C2H5-precovered Mo(110) (3.6 C2H5 per nm²) with adsorbed MoCl5, 1.12 nm² of surface per periodic cell | r2SCAN+rVV10//rev-vdW-DF2 (remark: the same calculation in rev-vdW-DF2 missed its lab check on clean surfaces; the layer rearranges into a higher form than its reference, and a lower one may exist; it may split as it lands; an adsorbed state may be short-lived) | ΔΔE_ads vs. clean surface (positive = weaker binding) 0.75 eV
RuCl2(CO) adsorbed on Ru(0001) with an O precoverage of 9.8 nm⁻², 1.02 nm² of surface per periodic cell | rev-vdW-DF2 (remark: this method missed its lab check on clean surfaces; the layer rearranges into a higher form than its reference, and a lower one may exist; an adsorbed state may be short-lived) | ΔΔE_ads vs. clean surface (positive = weaker binding) 1.65 eV